Computed values

At the PBEsol level, the band of the Si-O stretch of O bonded to Hf and Si (mixed with the symmetric Hf-O stretch of O bonded to Hf and Si; motion of the slab's own bonds; the higher in wavenumber of 2 such; one mode per cell) at the reacting site after the step (O)2HfCl2* + H2O → (O)2HfCl(OH)* + HCl (earlier: HfCl4 binds at O-H and loses Cl as HCl, then the grafted group loses Cl as HCl to another O-H) on SiO₂ (amorphous, surface OH: 4.1 nm⁻²) (1.5 nm² cell) (remark: one small patch, and a learned potential made the glass; the product may have lower forms) shows a mean bond distance of the stretching bonds of 1.606 Å.